DFT results

dissociation of adsorbed CH₃NH into adsorbed CH₂NH and H on Ru(0001) | harmonic transition-state theory on RPBE//rev-vdW-DF2 | 200 °C forward rate constant, log10(k/s⁻¹): 7.2 | 300 °C forward rate constant, log10(k/s⁻¹): 8.1 | 400 °C forward rate constant, log10(k/s⁻¹): 8.8 | lg(k_rev/s⁻¹) at 300 °C, site-normalised, unit coverages: 6.8
CH₃-functionalized a-SiO₂ with 4.1 Si-CH₃ sites per nm², C atom (bonded to 3 H and Al; one of 2 alike) of intact adsorbed AlMe2(OiPr), coverage 0.69 per nm² | HSE06 ΔSCF on r2SCAN+rVV10 geometries (remark: not checked against measurements; one small patch, and a learned potential made the glass) | chemical shift of the carbon 1s binding energy relative to carbon bound to 3 H and Al in dimethylaluminium isopropoxide vapour: -1.54 eV